DFT results

Compound; Space group; Case; Method; Remark; Result
orthorhombic C5H10ClNO; No. 19; -; r²SCAN+rVV10; -; energy spacing of the two uppermost valence bands 0.00 eV
orthorhombic AgBaLaSe2Te; No. 63; -; r²SCAN+rVV10; elastically unstable; "11 component of the elastic stiffness tensor in Voigt notation 90.6 GPa; 12 component of the elastic stiffness tensor in Voigt notation 28.9 GPa; 13 component of the elastic stiffness tensor in Voigt notation 15.2 GPa; 22 component of the elastic stiffness tensor in Voigt notation 49.3 GPa; 23 component of the elastic stiffness tensor in Voigt notation 20.6 GPa; 33 component of the elastic stiffness tensor in Voigt notation 65.7 GPa"
Ba2Au6InGe; C2/m; -; r2SCAN; -; "⟨V_Bader⟩(Ba) 28.1 Å³; ⟨V_Bader⟩(Au) 27.3 Å³; ⟨V_Bader⟩(In) 21.0 Å³; ⟨V_Bader⟩(Ge) 17.7 Å³"
triclinic CaMg(HAsO4)2·2H2O; No. 2; -; r²SCAN+rVV10; -; "⟨V_Bader⟩(Ca) 11.9 Å³; ⟨V_Bader⟩(Mg) 4.7 Å³; ⟨V_Bader⟩(H) 1.8 Å³; ⟨V_Bader⟩(As) 7.6 Å³; ⟨V_Bader⟩(O) 16.5 Å³"
monoclinic Ag5Cr2F12 (silver chromium fluoride); No. 12; -; r²SCAN+U; -; "m_h* (∥ b) 6.1 m₀; hole effective mass along the a axis 6.2 m₀"
monoclinic intermetallic Ba6RhAg2Au; No. 14; -; r2SCAN; -; "bare plasma frequency ω_pl 1.53 eV; RMS Fermi velocity 2.40 ×10⁵ m/s; electrical resistivity times electron MFP 54.3 ×10⁻¹⁶ Ω m²; minimum plasma frequency 1.39 eV; plasma frequency along the direction where it is highest 1.70 eV; resistivity–mean free path product along the best axis 44.7 ×10⁻¹⁶ Ω m²"
hexagonal ClInK6S4; No. 186; -; r²SCAN+rVV10; -; "K 3p orbital occupancy per atom 6.0; band center ε_3p − E_VBM of occupied K states -12.82 eV; In 5s orbital occupancy per atom 0.9; band center ε_5s − E_VBM of occupied In states -5.41 eV; In 5p orbital occupancy per atom 1.7; S 3p orbital occupancy per atom 5.1"
tetragonal intermetallic CaZnGa6; No. 123; -; r2SCAN; -; ρ 5.68 g/cm^3
orthorhombic CaMn5P3 (calcium manganese phosphide); No. 63; -; r2SCAN; -; "Ca 3d partial density of states at the Fermi level per eV per Ca atom 0.22; Mn 3d partial density of states at the Fermi level per eV per Mn atom 0.56; P 3p partial density of states at the Fermi level per eV per P atom 0.16"
rhombohedral AgLaSeTe; No. 166; -; HSE06; -; "calculated minimum direct energy gap 2.28 eV; calculated E_g (with SOC) 2.01 eV; calculated direct gap E_g,dir with spin-orbit coupling included 2.04 eV"
hexagonal intermetallic Mg3IrPd2In3; No. 189; -; r2SCAN; metallic, and in good metals electrons carry most of the heat; "K/μ 2.90; longitudinal sound velocity 4.04 km s⁻¹; speed of sound (transverse waves) 1.97 km s⁻¹; average sound velocity 2.21 km s⁻¹; Debye temperature (Θ_D) 249 K; lower limit of lattice thermal conductivity 0.63 W/(m K)"
hexagonal intermetallic SrPd3Au2; No. 191; -; r2SCAN; -; "first-neighbor distance r(Pd–Au) 2.75 angstrom; first-neighbor distance r(Sr–Au) 3.19 angstrom"
triclinic C14H14BrNO3; No. 2; -; r²SCAN+rVV10; -; "Br NQCC (absolute value) 507 MHz; highest Br NQR frequency 254 MHz"
orthorhombic Rh8Zn5B4 (rhodium zinc boride); No. 65; -; r2SCAN; -; "CIELAB lightness L* 76; a* value -1; b* value 5; CIELAB chroma C* 5"
monoclinic Ag3Br2Cl6Os; No. 12; 189Os Mössbauer spectrum; r²SCAN+rVV10; -; isomer shift δ at the Os site referred to the iridium-189 source 0.70 mm/s
ZnSe; R3m; -; r²SCAN shifted to the HSE06 gap; -; "calculated absorption edge offset above E_g 0.04 eV; threshold energy for direct absorption of 10 per micrometer 3.82 eV; absorption coefficient at 589 nm from direct transitions 0.00 per μm; ideal solar conversion efficiency of a 0.5 micron thick PV cell without phonon-assisted absorption 12.6 %"
orthorhombic Pd2PtSi (palladium platinum silicide); No. 69; -; r2SCAN; -; density of states at the Fermi energy 0.19 per eV per atom
monoclinic Cm2AuP2O; No. 12; -; r2SCAN; -; "bare plasma frequency ω_pl 0.46 eV; RMS Fermi velocity 2.21 ×10⁵ m/s; electrical resistivity times electron MFP 548 ×10⁻¹⁶ Ω m²; minimum plasma frequency 0.31 eV; plasma frequency along the direction where it is highest 0.60 eV; resistivity–mean free path product along the best axis 355 ×10⁻¹⁶ Ω m²"
trigonal CsPbGaF6 (cesium lead gallium fluoride); No. 149; -; r2SCAN; -; ΔE_f -2.82 eV per atom
triclinic C24H26O6S2; No. 2; -; r²SCAN+rVV10 shifted to the HSE06 gap; -; "threshold energy for direct absorption of 1 per micrometer 3.78 eV; calculated absorption edge offset above E_g 0.08 eV; threshold energy for direct absorption of 10 per micrometer 3.79 eV; absorption coefficient at 589 nm from direct transitions 0.00 per μm; ideal solar conversion efficiency of a 0.5 micron thick PV cell without phonon-assisted absorption 0.3 %"
orthorhombic C2LiN4Yb; No. 60; -; r2SCAN; -; "⟨V_Bader⟩(Li) 3.6 Å³; ⟨V_Bader⟩(Yb) 12.8 Å³; ⟨V_Bader⟩(C) 6.7 Å³; ⟨V_Bader⟩(N) 17.7 Å³"
NbCoB4; P6/mmm; -; r2SCAN; -; "ε_1 at 633 nm 1.5; optical dielectric constant (imaginary part, 633 nm) 23"
tetragonal ordered Mg0.8Zn0.2Pt3; No. 123; -; r2SCAN; metallic, and in good metals electrons carry most of the heat; "K/μ 2.51; longitudinal sound velocity 4.36 km s⁻¹; speed of sound (transverse waves) 2.22 km s⁻¹; average sound velocity 2.49 km s⁻¹; Debye temperature (Θ_D) 300 K; lower limit of lattice thermal conductivity 0.80 W/(m K)"
tetragonal intermetallic Ba5AgAu4; No. 123; -; r2SCAN; -; "Ba 5p orbital occupancy per atom 6.0; centroid of the occupied Ba 5p PDOS (E_F = 0) -14.35 eV; Ag 4d orbital occupancy per atom 9.9; centroid of the occupied Ag 4d PDOS (E_F = 0) -4.96 eV; Au 5d orbital occupancy per atom 9.8; centroid of the occupied Au 5d PDOS (E_F = 0) -4.57 eV"